DFT results

trigonal Ag2LiPt9 in No. 164, under biaxial strain of -1.6% in the (0001) plane by r2SCAN -> average volume per atom 15 Å³ per atom
tetragonal Ag7Cu in No. 123 by EAM (force field) -> average volume per atom 16 Å³ per atom
trigonal B6N3PSb2 in No. 156 by r2SCAN -> average volume per atom 11 Å³ per atom
Pd2NiSi4 in R-3m by PBEsol -> average volume per atom 15 Å³ per atom
Co3AgCu4 in Cm by r2SCAN -> average volume per atom 12 Å³ per atom
tetragonal CuGa2Te4 in No. 111 by PET-MAD-S 1.6 (machine-learned potential) -> average volume per atom 30 Å³ per atom
monoclinic Br2H4K3Rb3 in No. 5 by PBEsol -> average volume per atom 29 Å³ per atom
C8H7ClO2Ru in P-1, +2% biaxial strain in the (001) plane by PET-MAD-S 1.6+D3(BJ) (machine-learned potential) -> average volume per atom 12 Å³ per atom